Simulation summary

- Ba3SrMg8 (space group R3m): DFT (r2SCAN) average DOS within approximately ±0.4 eV of the Fermi level 0.827 states/eV per atom
- ordered Zr0.5Ti0.5MoSi2 (space group Pmm2, no. 25): DFT (r2SCAN) cell length a 3.045 Å, cell length b 7.848 Å, unit-cell parameter c 5.283 Å
- Nb8Fe (space group Fmmm): DFT-PBEsol cell length a 4.529 Å, cell length b 9.690 Å, unit-cell parameter c 13.65 Å, D_calc 8.863 g/cm3, mean nearest-neighbor separation 2.725 Å, minimum distance between any two atoms 2.722 Å
- Sc2In3GaN6 (space group Cm), O substituting for N (site 6 of 6), 1 in 24: MACE-MPA-0 (machine-learned potential) substitution energy E_sub -3.16 eV
- FeIr4Zn, (110) film, about 8 Å thick: PBEsol+DMFT (remark: not the ground state) calculated energy band gap 0.00 eV
- InClBr2 (space group P1, no. 1), two-dimensional (2D) nanosheet, number of layers: 1: HSE06+D3 electron affinity 3.84 eV
- V6AlSn (space group Pm-3, no. 200), neutral aluminum vacancy, 32-atom supercell, elemental reference states: DFT-PBEsol defect formation enthalpy ΔH_f 4.13 eV
- Ga3Al2As2Sb3 (space group I-4m2), (100) surface, 8.4 Å film: DFT (r2SCAN) (remark: doubtful: the cells may differ in a second way, such as a distortion that only some of them made, so their differences needn't come from the stated change) electron affinity 4.05 eV
- Y2Ir3PtSi4 (space group P-4m2, no. 115): DFT (r2SCAN) average DOS within approximately ±0.4 eV of the Fermi level 0.412 states/eV per atom
- LaIrSn3, (100) slab, ≈10-Å-thick layer with the outermost Sn substituted by Ge, indices in the ordered crystal's lattice basis: BLYP average DOS within approximately ±0.2 eV of the Fermi level 0.541 states/eV per atom
- Ti3Mo2Pt (space group Cmmm), (010) surface, 19.9 Å film: r2SCAN+SOC work function 4.31 eV
- Mo2Ge3(100) surface (space group C2/m, no. 12), 11.1 Å slab: DFT (r2SCAN) mean nearest-neighbor separation 2.564 Å, slab thickness d between the centres of the outermost atoms 9.710 Å, minimum distance between any two atoms 2.428 Å
- ordered Hf0.5Zr0.5As0.5P0.5 (space group P-3m1, no. 164): hybrid DFT (HSE06) average DOS within approximately ±0.4 eV of the Fermi level 0.219 states/eV per atom
- Co3PtNi2, (100) slab, ≈11-Å-thick layer with the outermost Ni substituted by Pd, indices in the ordered crystal's lattice basis: hybrid DFT (HSE06) (remark: doubtful: the cells may be in different spin or electronic states, so their differences needn't come from the stated change) average DOS within approximately ±0.2 eV of the Fermi level 0.258 states/eV per atom, electron spin polarization in an energy window around E_F -3.18 %, maximum spin magnetic moment on a single atom 2.291 Bohr magnetons
- AgCuIn4 (space group Fmmm, no. 69), neutral copper vacancy, 24-atom simulation cell: DFT (r2SCAN) average DOS within approximately ±0.4 eV of the Fermi level 0.378 states/eV per atom
- TiCo6P4 (space group P-6m2, no. 187): DFT-PBEsol average DOS within approximately ±0.4 eV of the Fermi level 0.796 states/eV per atom
- NpSb2 (space group Cmce, no. 64): SevenNet-l3i5 (machine-learned potential) heat of formation -0.22 eV/atom
- Ga3B2P5 (space group R3m, no. 160), substitutional indium impurity at the gallium site (site 3 of 3), 1 out of 9: DFT-PBEsol calculated largest energy gap near the Fermi level 0.292 eV, calculated occupied-unoccupied gap 0.292 eV
- TiSnSe4 (space group P-3m1, no. 164), substitutional gallium impurity at the tin site, 1 out of 8: r2SCAN+D3(BJ) substitution energy E_sub 0.37 eV
- ordered Cd0.75Hg0.25S (space group P1, no. 1), neutral sulfur vacancy (site 1 of 8), 32-atom simulation cell: DFT-PBEsol calculated largest energy gap near the Fermi level 1.208 eV, calculated occupied-unoccupied gap 1.208 eV
- GdOs2Si2 (space group I4/mmm), Au substituting for Os, 1 in 10: hybrid DFT (HSE06) average DOS within approximately ±0.4 eV of the Fermi level 0.330 states/eV per atom, electron spin polarization in an energy window around E_F -4.22 %, net spin magnetization integrated over the cell 35.87 Bohr magnetons, maximum spin magnetic moment on a single atom 7.121 Bohr magnetons
- Ni3AgAl4 (space group P4/mmm, no. 123), neutral aluminum-on-silver antisite defect, 32-atom simulation cell: DFT-PBEsol average DOS within approximately ±0.4 eV of the Fermi level 0.322 states/eV per atom
- La2BiS (space group R-3m, no. 166), substitutional selenium impurity at the sulfur site, x_Se = 25%: TASK average DOS within approximately ±0.4 eV of the Fermi level 0.422 states/eV per atom
- MgAgF4 (space group P21/c, no. 14), neutral magnesium-on-silver antisite defect, 24-atom simulation cell: DFT (r2SCAN) average DOS within approximately ±0.4 eV of the Fermi level 0.310 states/eV per atom